Computed values

## La3GaSb (P21/m)
r2SCAN+rVV10 results
La-5d N(EF) per eV per La atom: 0.57
La-4f N(EF) per eV per La atom: 0.050
Ga-4s N(EF) per eV per Ga atom: 0.006
Ga-4p N(EF) per eV per Ga atom: 0.15
Sb-5s N(EF) per eV per Sb atom: 0.004
Sb-5p N(EF) per eV per Sb atom: 0.056

## Ca2Zn4In3Al (P-4m2)
r2SCAN results
Ca-3d N(EF) per eV per Ca atom: 0.35
Zn-3d N(EF) per eV per Zn atom: 0.011
In-5s N(EF) per eV per In atom: 0.033
In-5p N(EF) per eV per In atom: 0.59
Al-3p N(EF) per eV per Al atom: 0.37

## Ca2Ir2Ga3Sn (Cm)
r2SCAN results
Ca-3d N(EF) per eV per Ca atom: 0.30
Ir-5d N(EF) per eV per Ir atom: 0.47
Ga-4s N(EF) per eV per Ga atom: 0.049
Ga-4p N(EF) per eV per Ga atom: 0.40
Sn-5s N(EF) per eV per Sn atom: 0.041
Sn-5p N(EF) per eV per Sn atom: 0.41

## Fe3Ni4Ir (C2/m)
r2SCAN results
Fe-3d N(EF) per eV per Fe atom: 0.44
Ni-3d N(EF) per eV per Ni atom: 0.41
Ir-5d N(EF) per eV per Ir atom: 0.64

## NiPdTe4 (P2/m)
r2SCAN+rVV10 results
Ni-3d N(EF) per eV per Ni atom: 0.56
Pd-4d N(EF) per eV per Pd atom: 0.29
Te-5s N(EF) per eV per Te atom: 0.030
Te-5p N(EF) per eV per Te atom: 0.44

## Sc4CoRh3 (Pmmm)
r2SCAN results
Sc-3d N(EF) per eV per Sc atom: 0.21
Co-3d N(EF) per eV per Co atom: 0.17
Rh-4d N(EF) per eV per Rh atom: 0.21

## Zn5Ga6Al (C2/m)
r2SCAN results
Zn-3d N(EF) per eV per Zn atom: 0.011
Ga-4s N(EF) per eV per Ga atom: 0.088
Ga-4p N(EF) per eV per Ga atom: 0.28
Al-3p N(EF) per eV per Al atom: 0.20

## Mn3Co3Ga2 (Pmmm)
r2SCAN results
Mn-3d N(EF) per eV per Mn atom: 0.58
Co-3d N(EF) per eV per Co atom: 0.49
Ga-4s N(EF) per eV per Ga atom: 0.018
Ga-4p N(EF) per eV per Ga atom: 0.29

## Mo2Ir3B5 (Imm2)
r2SCAN results
Mo-4d N(EF) per eV per Mo atom: 0.61
Ir-5d N(EF) per eV per Ir atom: 0.45
B-2p N(EF) per eV per B atom: 0.079

## La3IrIn3Ge2 (P-62m)
r2SCAN results
La-5d N(EF) per eV per La atom: 0.46
La-4f N(EF) per eV per La atom: 0.047
Ir-5d N(EF) per eV per Ir atom: 0.14
In-5s N(EF) per eV per In atom: 0.009
In-5p N(EF) per eV per In atom: 0.12
Ge-4s N(EF) per eV per Ge atom: 0.012

## Y3Ga3Ge2 (Cmcm)
r2SCAN results
Y-4d N(EF) per eV per Y atom: 0.66
Ga-4s N(EF) per eV per Ga atom: 0.027
Ga-4p N(EF) per eV per Ga atom: 0.23
Ge-4s N(EF) per eV per Ge atom: 0.027
Ge-4p N(EF) per eV per Ge atom: 0.12

## Sr2AlS8O28 (P2_1/c)
r2SCAN results
Sr-4d N(EF) per eV per Sr atom: 0.007
Al-3p N(EF) per eV per Al atom: 0.00
S-3p N(EF) per eV per S atom: 0.001
O-2p N(EF) per eV per O atom: 0.30

## La2Pt4AgGe3 (P-4m2)
r2SCAN results
La-5d N(EF) per eV per La atom: 0.54
La-4f N(EF) per eV per La atom: 0.074
Pt-5d N(EF) per eV per Pt atom: 0.31
Ag-4d N(EF) per eV per Ag atom: 0.065
Ge-4s N(EF) per eV per Ge atom: 0.034
Ge-4p N(EF) per eV per Ge atom: 0.41

## Nb4ZnGeC2 (P-6m2)
r2SCAN results
Nb-4d N(EF) per eV per Nb atom: 0.71
Zn-3d N(EF) per eV per Zn atom: 0.020
Ge-4s N(EF) per eV per Ge atom: 0.006
Ge-4p N(EF) per eV per Ge atom: 0.42
C-2p N(EF) per eV per C atom: 0.046

## Ca3NiGa3 (C2/m)
r2SCAN results
Ca-3d N(EF) per eV per Ca atom: 0.36
Ni-3d N(EF) per eV per Ni atom: 0.45
Ga-4s N(EF) per eV per Ga atom: 0.031
Ga-4p N(EF) per eV per Ga atom: 0.61

## La3Y2ScTe6 (C2/m)
r2SCAN+rVV10 results
La-5d N(EF) per eV per La atom: 0.98
La-4f N(EF) per eV per La atom: 0.24
Y-4d N(EF) per eV per Y atom: 0.85
Sc-3d N(EF) per eV per Sc atom: 1.46
Te-5s N(EF) per eV per Te atom: 0.007
Te-5p N(EF) per eV per Te atom: 0.077

## Sc3Mo2Si3 (P6_3/mcm)
r2SCAN results
Sc-3d N(EF) per eV per Sc atom: 0.55
Mo-4d N(EF) per eV per Mo atom: 0.69
Si-3p N(EF) per eV per Si atom: 0.10

## NiCuAl2 (Fm-3m)
r2SCAN results
Ni-3d N(EF) per eV per Ni atom: 0.24
Cu-3d N(EF) per eV per Cu atom: 0.061
Al-3p N(EF) per eV per Al atom: 0.20

## Ca3N4 (C2/m)
r2SCAN results
Ca-3d N(EF) per eV per Ca atom: 0.083
N-2p N(EF) per eV per N atom: 0.37

## NiCu3 (Pm-3m)
r2SCAN results
Ni-3d N(EF) per eV per Ni atom: 0.62
Cu-3d N(EF) per eV per Cu atom: 0.18

## BiThTe (P4/nmm)
r2SCAN+rVV10 results
Bi-6s N(EF) per eV per Bi atom: 0.029
Bi-6p N(EF) per eV per Bi atom: 0.25
Th-6d N(EF) per eV per Th atom: 0.54
Th-5f N(EF) per eV per Th atom: 0.49
Te-5s N(EF) per eV per Te atom: 0.007
Te-5p N(EF) per eV per Te atom: 0.041

## Mg2ZrRh (P4mm)
r2SCAN results
Zr-4d N(EF) per eV per Zr atom: 1.31
Rh-4d N(EF) per eV per Rh atom: 0.37

## Ca3LaSe4 (Cmmm)
r2SCAN+rVV10 results
Ca-3d N(EF) per eV per Ca atom: 0.25
La-5d N(EF) per eV per La atom: 0.96
La-4f N(EF) per eV per La atom: 0.12
Se-4p N(EF) per eV per Se atom: 0.035

## Co3NiP2 (Pmc2_1)
r2SCAN results
Co-3d N(EF) per eV per Co atom: 0.47
Ni-3d N(EF) per eV per Ni atom: 0.36
P-3p N(EF) per eV per P atom: 0.089